We ran RPBE on rescaled PBEsol geometries on cleavage through a sheet of interstitial H in the (0001) plane of Co (space group P63/mmc) (9.56 H per nm² or 1 per 2 primitive cells of the plane, neutral cell, cut between atomic planes 1.98 Å apart) and found that its change in relaxed work of separation per H atom (bulk-to-surface segregation energy, negative if embrittling) is -0.61 eV and its relative change in relaxed W_sep vs. the pure crystal is -23.6 %.

When decohesion at a (111) layer of interstitial hydrogen atoms in Al (space group Fm3̄m) (3.63 H per nm² or 1 per 4 primitive cells of the plane, neutral cell, cut between atomic planes 2.30 Å apart) is calculated with DFT (r2SCAN), the change in relaxed work of separation per H atom (bulk-to-surface segregation energy, negative if embrittling) is -0.63 eV and the relative change in relaxed W_sep vs. the pure crystal is -19.5 %.

We ran PBEsol on rescaled r²SCAN geometries on cleavage through a sheet of interstitial H in the (0001) plane of Ru (space group P63/mmc) (15.79 H per nm² or 1 per primitive cell of the plane, neutral cell, cut between atomic planes 2.13 Å apart) and found that its change in relaxed work of separation per H atom (bulk-to-surface segregation energy, negative if embrittling) is -0.84 eV and its relative change in relaxed W_sep vs. the pure crystal is -35.8 %.

We ran r²SCAN+rVV10 on r²SCAN geometries on decohesion at a (111) layer of interstitial hydrogen atoms in Ge (space group Fd3̄m) (7.16 H per nm² or 1 per primitive cell of the plane, neutral cell, cut between atomic planes 2.46 Å apart) (remark: not checked against measurements; the guests' form in the crystal is probably only metastable) and found that its change in relaxed work of separation per H atom (bulk-to-surface segregation energy, negative if embrittling) is -2.03 eV, its relative change in relaxed W_sep vs. the pure crystal is -86.4 % and its relaxed cleavage energy (sum over both faces) is 0.368 J m⁻².

When decohesion at a (111) layer of interstitial hydrogen atoms in Cu (space group Fm3̄m) (18.09 H per nm² or 1 per primitive cell of the plane, neutral cell, cut between atomic planes 2.06 Å apart) is calculated with DFT (r2SCAN), the change in relaxed work of separation per H atom (bulk-to-surface segregation energy, negative if embrittling) is -0.64 eV and the relative change in relaxed W_sep vs. the pure crystal is -58.6 %.

We ran DFT (r2SCAN) on decohesion at a (111) layer of interstitial hydrogen atoms in Rh (space group Fm3̄m) (4.0 H per nm² or 1 per 4 primitive cells of the plane, neutral cell, cut between atomic planes 2.19 Å apart) and found that its change in relaxed work of separation per H atom (bulk-to-surface segregation energy, negative if embrittling) is -0.86 eV and its relative change in relaxed W_sep vs. the pure crystal is -12.1 %.